Within harmonic transition-state theory on RPBE//rev-vdW-DF2, N2O(ad) → NO(ad) + N(ad) on Cp/Mo(110) (Cp precoverage 2.3 × 10¹⁴ cm⁻²) (surface cell area 1.75 nm²) is found to have a log10(k_rev/s⁻¹) at 300 °C, per site at unit coverages of -6.5 and a common logarithm of the reaction probability per surface collision from the gas phase at 300 °C, layer blocking not included of 0.0. Within harmonic transition-state theory on r²SCAN+rVV10//rev-vdW-DF2, the reaction NH* + O* → OH* + N* on Si-terminated CoSi2(111) precovered with 9.9 N per nm² (surface cell area 1.12 nm²) (remark: the same calculation in rev-vdW-DF2 missed its lab check on clean surfaces' barriers; the surface itself rearranges; the layer rearranges into a higher form than its reference, and a lower one may exist; the program warned about an electronic state; may include a further rebuilding of the surface) is found to have a log10(k_rev/s⁻¹) at 300 °C, per site at unit coverages of 11.0. Within harmonic transition-state theory on optB88-vdW//rev-vdW-DF2, the reaction RhO(hfac)* → Rh(hfac)* + O* on Rh(100) (hfac: hexafluoroacetylacetonate) (remark: the same calculation in rev-vdW-DF2 missed its lab check on barriers; a bond is so stretched that an adsorbate may be little more than its pieces) is found to have a log10(k_rev/s⁻¹) at 300 °C, per site at unit coverages of 9.4. Within harmonic transition-state theory on rev-vdW-DF2, the reaction CO2* → CO* + O* on Ir(211) precovered with 9.1 O per nm² (1.09 nm² cell) (remark: this method missed its lab check on clean surfaces' barriers; the layer rearranges into a higher form than its reference, and a lower one may exist; the layer has a lower arrangement that the search missed; the search may have missed a lower arrangement of the layer) is found to have a log10(k_rev/s⁻¹) at 300 °C, per site at unit coverages of 4.8. the reaction BH2N(C(CH3)(NCH3))(CH3)* → Me-amd* + BH2* on Co(0001) (Me-amd: N,N'-dimethylacetamidinate) was studied in harmonic transition-state theory on rev-vdW-DF2 (remark: this method missed its lab check on barriers), where its log10(k_rev/s⁻¹) at 300 °C, per site at unit coverages equals 10.8 and its base-10 logarithm of the reactive sticking coefficient at 300 °C equals 0.0. Within harmonic transition-state theory on optB88-vdW//rev-vdW-DF2, the surface reaction Al(CH3)3(a) → Al(CH3)2(a) + CH3(a) on Al-terminated Al3Ta(110) with Ta preadsorbed at 17.9 atoms nm⁻² (surface cell area 1.4 nm²) (remark: the same calculation in rev-vdW-DF2 missed its lab check on clean surfaces' barriers; no saddle, as the path falls straight to the products) is found to have a log10(k_rev/s⁻¹) at 300 °C, per site at unit coverages of 4.1 and a base-10 logarithm of the reactive sticking coefficient at 300 °C of 0.0. the reaction Ru(C6H6)(chd)* → Ru(cyclo[CCHCHCHCHCH])(chd)* + H* on Ru(10-11) (chd: 1,3-cyclohexadiene) was studied in harmonic transition-state theory on rev-vdW-DF2 (remark: this method missed its lab check on barriers; an adsorbate's ring lies on the surface, and has nearly left its metal), where its log10(k_rev/s⁻¹) at 300 °C, per site at unit coverages equals -18.3. the SiH2Cl–H bond-breaking step SiH3Cl* → SiH2Cl* + H* on Ni-terminated δ-Ni2Si(100) (b < a < c) with 5.7 Cl nm⁻² preadsorbed (surface cell area 1.05 nm²) was studied in harmonic transition-state theory on r²SCAN+rVV10//rev-vdW-DF2 (remark: the same calculation in rev-vdW-DF2 missed its lab check on clean surfaces' barriers; the barrier may be too high, as the path starts above the reactants' lowest state), where its log10(k_rev/s⁻¹) at 300 °C, per site at unit coverages equals 7.3 and its common logarithm of the reaction probability per surface collision from the gas phase at 300 °C, layer blocking not included equals 0.0. the reaction Co(CH3C(O)CHC(CH2)O)(acac)2* → Co(acac)2* + CH3C(O)CHC(CH2)O* on Al/Co-terminated CoAl(110) (acac: acetylacetonate) was studied in harmonic transition-state theory on optB88-vdW//rev-vdW-DF2 (remark: the same calculation in rev-vdW-DF2 missed its lab check on barriers; the program warned about an electronic state; close to its periodic image, so may depend on the cell's size; no saddle was found on the path), where its log10(k_rev/s⁻¹) at 300 °C, per site at unit coverages equals 3.9. the conversion of Ni(CH3NC(CH3)NCH2) to Ni plus CH3NC(CH3)NCH2 (all adsorbed) on a Ni2Al3(10-11) slab terminated by Al atoms was studied in harmonic transition-state theory on RPBE//rev-vdW-DF2 (remark: the saddle has no imaginary mode on a rigid slab; a lower minimum than the products' lies just after the saddle), where its log10(k_rev/s⁻¹) at 300 °C, per site at unit coverages equals 4.0. the reaction Ti(cyclo[CCHCHCHCH])(CH3)2(Cp)* → Ti(CH3)2(Cp)* + cyclo[CCHCHCHCH]* on Si/Ti-terminated Ti5Si3(0001) was studied in harmonic transition-state theory on RPBE//rev-vdW-DF2 (remark: the program warned about an electronic state), where its log10(k_rev/s⁻¹) at 300 °C, per site at unit coverages equals -9.9. Within harmonic transition-state theory on RPBE//rev-vdW-DF2, the reaction Si2H6* → SiH3SiH2* + H* on Si-terminated IrSi(011) (axes b < a < c) precovered with 4.4 PF3 per nm² (surface cell area 1.57 nm²) (remark: the surface itself rearranges; a bond is so stretched that an adsorbate may be little more than its pieces; the saddle has no imaginary mode on a rigid slab) is found to have a log10(k_rev/s⁻¹) at 300 °C, per site at unit coverages of 13.1.